First-principles data

At the r2SCAN+rVV10 level, the (10-10) face of Sc7CoI12 (R-3) (I-terminated, with I, I (out of ScI), Sc (out of ScI), I, Sc, I, I, Sc and CoSc beneath) shows an outer atoms move out from slab middle (I) of -0.06 Å.